Computed values

| Formula | Symmetry | Functional | Result |
|---|---|---|---|
| BaLaCuTeSe2 | Pnma | r2SCAN+rVV10 | occupied Cu 3d band center relative to the valence band maximum -1.85 eV; 5s-projected electron count per Te site in the occupied bands 1.7; occupied Te 5s band center relative to the valence band maximum -10.46 eV; 5p-projected electron count per Te site in the occupied bands 4.9; occupied Te 5p band center relative to the valence band maximum -2.11 eV; 4p-projected electron count per Se site in the occupied bands 4.9 |
| CsCdPuTe3 | Cmcm | r2SCAN+rVV10 | occupied Pu 5f band center relative to the valence band maximum -0.83 eV; 5s-projected electron count per Te site in the occupied bands 1.7; occupied Te 5s band center relative to the valence band maximum -10.77 eV; 5p-projected electron count per Te site in the occupied bands 4.7; occupied Te 5p band center relative to the valence band maximum -2.12 eV |
| K2TeSe3 | P2_1/c | r2SCAN+rVV10 | occupied Se 4p band center relative to the valence band maximum -1.18 eV |
| Ba3GdInS6 | R-3c | r2SCAN+rVV10 | occupied In 5s band center relative to the valence band maximum -5.96 eV; 5p-projected electron count per In site in the occupied bands 1.7; 3p-projected electron count per S site in the occupied bands 5.1; occupied S 3p band center relative to the valence band maximum -1.38 eV |
| FeSb2Se4 | C2/m | r2SCAN+rVV10 | occupied Se 4p band center relative to the valence band maximum -3.40 eV |
| Ba3As2S7 | C2/c | r2SCAN+rVV10 | occupied S 3p band center relative to the valence band maximum -1.95 eV |
| C3HClS3 | P21/c | r2SCAN+rVV10 | occupied Cl 3p band center relative to the valence band maximum -4.05 eV |
| Cs2PuI5Cl | Cm | r2SCAN+U | occupied I 5p band center relative to the valence band maximum -1.10 eV; 3p-projected electron count per Cl site in the occupied bands 5.4; occupied Cl 3p band center relative to the valence band maximum -2.39 eV |
| AcSBr | P2_1/c | r2SCAN+rVV10 | occupied Br 4p band center relative to the valence band maximum -2.35 eV |
| TlCu2BrCl2 | P2_1/m | r2SCAN+rVV10 | occupied Br 4p band center relative to the valence band maximum -4.01 eV; 3p-projected electron count per Cl site in the occupied bands 5.5; occupied Cl 3p band center relative to the valence band maximum -3.68 eV |
| C10H8Cl2Fe | C2/c | r2SCAN+rVV10 | occupied Cl 3p band center relative to the valence band maximum -4.16 eV |
| Ba4SnS5 | I4 | r2SCAN+rVV10 | occupied S 3p band center relative to the valence band maximum -1.58 eV |
| La2B2C3 | C2/m | r2SCAN meta-GGA | occupied C 2p band center relative to the valence band maximum -2.86 eV |
| Tl2Hg3Se4 | C2/c | r2SCAN+rVV10 | occupied Se 4p band center relative to the valence band maximum -2.00 eV |
| Au2In2Se3S | C2 | r2SCAN+rVV10 | occupied Se 4p band center relative to the valence band maximum -2.47 eV; 3p-projected electron count per S site in the occupied bands 4.7; occupied S 3p band center relative to the valence band maximum -3.53 eV |
| La3BeTiS7 | P6_3 | r2SCAN meta-GGA | occupied S 3p band center relative to the valence band maximum -3.33 eV |
| Ba4GeSb4 | P4_2/nmc | r2SCAN+rVV10 | occupied Sb 5s band center relative to the valence band maximum -8.37 eV; 5p-projected electron count per Sb site in the occupied bands 4.5; occupied Sb 5p band center relative to the valence band maximum -1.46 eV |
| IrSbBr6 | C2 | r2SCAN+rVV10 | occupied Br 4p band center relative to the valence band maximum -3.23 eV |
| SrBiCuSe3 | P2_1/m | r2SCAN+rVV10 | occupied Se 4p band center relative to the valence band maximum -3.11 eV |
| KAgYBr6 | C2 | r2SCAN+rVV10 | occupied Br 4p band center relative to the valence band maximum -1.69 eV |
| BaPb4S5 | Immm | r2SCAN+rVV10 | occupied S 3p band center relative to the valence band maximum -2.25 eV |
| RbNiThS3 | Cmcm | r2SCAN+rVV10 | occupied Th 5f band center relative to the valence band maximum -2.00 eV; 3p-projected electron count per S site in the occupied bands 4.7; occupied S 3p band center relative to the valence band maximum -3.16 eV |
| Cs4Sn2Te7 | C2/c | r2SCAN+rVV10 | occupied Te 5s band center relative to the valence band maximum -10.01 eV; 5p-projected electron count per Te site in the occupied bands 4.6; occupied Te 5p band center relative to the valence band maximum -1.30 eV |
| Li3CeBi2 | P-3m1 | r2SCAN meta-GGA | occupied Bi 6p band center relative to the valence band maximum -1.87 eV |